First-principles data

TaCl<sub>4</sub>(OH) → TaCl<sub>3</sub>(OH) + Cl (gas phase)
functional: ωB97M-V//ωB97X-D3(BJ)
remark: not checked against measurements
dissociation energy at 0 K: 3.74 eV

gallium arsenide, Ga vacancy adjacent to a substitutional O impurity at the As site, charge -1, spin 1/2, about Cs symmetry, nucleus: Ga with 4 As at 2.43 to 2.48 Å, 2.43 Å from the atom with the most spin, mean of 2 alike
functional: r2SCAN on HSE06 geometries
net unpaired spin inside the atomic Voronoi polyhedron: 0.008 electrons

breaking of the Ga-O bond in a cluster model of Ga<sub>2</sub>O<sub>3</sub>, Ga(OH)<sub>2</sub>(H<sub>2</sub>O)-OGa(OH)<sub>2</sub>(H<sub>2</sub>O), on reaction with HF<sub>2</sub>⁻ in the aqueous phase, 3 further explicit waters, etchant at 1 mol/L, a path on which the metal first binds the new group
functional: ωB97M-V/C-PCM//B3LYP-D4
remark: this method missed its lab check; in ωB97M-V/SMD it lies below a neighboring minimum, so is no barrier from that side; includes the metal's uptake of water; the metal may hold too few waters; forms with a further bridge, which can be much lower, were left out
free energy of TS1 (Ga–F formation with H transfer) relative to the isolated reactants at 25 °C: -5.4 kJ/mol
Gibbs free energy of TS2 (Ga–F bond formation with H transfer) relative to the separated reactants at 25 °C: -27.5 kJ/mol
G(TS3, Ga-O breaking) − ΣG(isolated reactants) at 25 °C: -38.4 kJ/mol

bare m-ZrO<sub>2</sub>(-111) surface, ligand transfer O* + SO2Cl2 → O-SO2Cl* + Cl*, which hands Cl to a top Zr atom (originally bonded to 6 O), 1.33 nm² cell
functional: ωB97M-V//r2SCAN+rVV10
remark: not checked against measurements
binding energy of the reactant on the surface before reaction (negative if bound): -1.06 eV
energy of reaction, separated reactants to product: -3.71 eV

zincblende Si<sub>0.5</sub>Ge<sub>0.5</sub>, F interstitial defect adjacent to the Ge vacancy, an ordered alloy, charge -2, spin 1/2, about Cs symmetry, nucleus: Si with 1 F at 1.62 Å and 3 Si at 2.33 to 2.34 Å, part of the defect, 4.12 Å from the atom with the most spin
functional: DFT-HSE06
remark: the isotropic part lacks core polarization
²⁹Si Fermi contact term: -0.38 MHz
anisotropic HF interaction constant b for ²⁹Si (defined by A∥ = a + 2b): -0.43 MHz

WClBr<sub>4</sub> → WClBr<sub>3</sub> + Br (gas phase)
functional: PBE0-D3(BJ)//ωB97X-D3(BJ)
remark: not checked against measurements
dissociation energy at 0 K: 2.11 eV

In-Ga-Zn oxide (amorphous, 1:1:2 metal atomic ratio), Zn atom (neighbours O at 1.89, 1.92 and 1.94 Å; H at 1.75 Å; nearest metal Ga at 2.92 Å; 1.75 Å from the defect) at an O vacancy holding one H (charge +1; as H on metal; the missing O was bonded to 2 In and 2 Zn; nearest metals Zn at 1.9 Å, In at 2.1 Å, In at 2.5 Å, Zn at 3.0 Å and Ga at 3.4 Å)
functional: LAK on r2SCAN geometries
remark: such values missed their lab check; a learned potential made the glass
electric quadrupole interaction constant C_Q(⁶⁷Zn): 19.5 MHz
EFG asymmetry parameter η: 0.50

clean Mo(110) surface, Mo atom (bonded to 6 F) of intact adsorbed MoF6, coverage 0.89 per nm²
functional: r2SCAN+rVV10
remark: at best metastable, as a reacted form is lower
shortest Mo-F bond distance: 1.86 Å
longest Mo-F bond distance: 2.14 Å
z coordinate relative to the highest non-hydrogen atom of the slab without adsorbate: 3.2 Å

[Fe(NH<sub>2</sub>O)(H<sub>2</sub>O)<sub>5</sub>]2+ (solvent: water), octahedral, sextet, ligand bound by 1 O on N; ligand, in any protonation state: hydroxylamine
functional: ωB97M-V/SMD//B3LYP-D4 with no outer waters
remark: a ligand is largely a radical, so the oxidation state is only formal
HOMO energy: -8.943 eV
energy of the lowest unoccupied molecular orbital (which may be diffuse): -0.156 eV
solvation energy from a continuum solvent model: -870.0 kJ/mol
μ (center-of-mass origin): 5.54 D

Si-N bond breaking by H2O (HF-assisted, aqueous, Si3N4 cluster model Si(OH)<sub>3</sub>-N(SiH<sub>3</sub>)<sub>2</sub>), 3 further explicit waters, etchant at 1 mol/L, associative path
functional: r2SCAN-D4/SMD//B3LYP-D4
remark: this method missed its lab check; ωB97M-V's Si-N barriers are far below those from measured etch rates
Δ‡G at 25 °C (greatest increase from the reactants or any preceding local minimum): 77.3 kJ/mol
log10 of the Eyring rate constant per bond (s⁻¹) at 25 °C and 1 M etchant: -0.7

AlBr<sub>2</sub>I_ads → AlBr<sub>2</sub>_ads + I_ads on aluminum-terminated Al<sub>3</sub>Ta(110)
functional: harmonic transition-state theory on optB88-vdW//rev-vdW-DF2
remark: the same calculation in rev-vdW-DF2 missed its lab check on barriers
200 °C forward rate constant, log10(k/s⁻¹): 9.0
300 °C forward rate constant, log10(k/s⁻¹): 9.6
400 °C forward rate constant, log10(k/s⁻¹): 10.0
log₁₀(k_−1/s⁻¹), reverse step, per site with θ = 1 for each reacting adsorbate, T = 300 °C: 11.6
common logarithm of the reaction probability per molecule striking the surface from the gas at 300 °C: 0.0

orthorhombic dinickel silicide in Pnma, orthorhombic, (101) slab, outer planes as cut: Si/Si/Ni/Ni at depths of 0.0/0.8/1.1/1.4 Å, axes: 5.0 × 3.7 × 7.0 Å
functional: RPBE//rev-vdW-DF2
remark: not checked against measurements
WF: 4.56 eV
lab value: Ni2Si (Pnma): work function = 4.94 eV